Calculated properties

DFT-PBEsol predicts that Ga2 In1 Sb3 (P6_3mc, hexagonal) has a cell volume per atom of 30.6 A^3/atom.

DFT-r2SCAN predicts that Au1 Cu1 Ga2 Se4 (I-4, tetragonal) (remark: without LO-TO splitting) has a highest optical phonon frequency at Γ of 249 1/cm.

HISS+SOC gives Mg2 Si1 Sn1 (I4/mmm, tetragonal) a cell volume per atom of 20.3 A^3/atom.

HSE06+D3 gives Cl1 Sb1 Se1 (C2/m, monoclinic) (+3% biaxial strain parallel to (100), zero out-of-plane strain) a calculated smallest direct gap of 1.995 eV.

DFT-PBEsol predicts that As1 Bi1 Sb2 Y4 (Cmmm, orthorhombic) has a density of electronic states g(E) within roughly 0.2 eV on either side of the Fermi level of 0.160 states/eV per atom.

DFT-PBEsol gives As1 Ba4 Br2 Rh1 (P2/m, monoclinic) (remark: doubtful) a harmonic average of the effective mass of holes over crystal directions of 1.077 m0.

DD-r2SCANH+SOC predicts that O12 Pb5 Sn3 (P1, triclinic) (biaxially strained by -0.5% in the (001) plane) has a calculated smallest direct gap of 2.127 eV.

MACE-MPA-0 (machine-learned potential) gives Li2 Se1 Sn1 Te3 Zn1 (Cm, monoclinic) a Hill-averaged shear modulus G_H of 11.71 GPa, an isotropic Young's modulus in the Voigt–Reuss–Hill (VRH) scheme of 30.80 GPa, a Poisson's ratio from the Hill-averaged bulk and shear moduli of 0.315, a longitudinal sound velocity v_l (polycrystalline) of 3.086 km s⁻¹, a transverse wave speed c_T in a polycrystalline solid of 1.603 km s⁻¹ and a Debye temperature from elastic constants of 171.8 K.

DFT-r2SCAN gives Mn4Pd4Ge (I4/mmm) (remark: not the ground state) a lowest zone-center optical phonon frequency (negative if imaginary) of 82.22 1/cm.

PET-MAD-S 1.6 (machine-learned potential) gives Ag1 Cu1 In3 La1 (P-6m2, hexagonal) a bulk modulus of 84 GPa.

DFT-r2SCAN predicts that CuPtF6 (R-3) (+1% uniaxial strain along [0001]) has a net spin moment of 0.12 Bohr magnetons per atom.

DFT-HSE06 predicts that GeC2N4 (Pn-3m) has a cell volume per atom of 22.9 A^3/atom.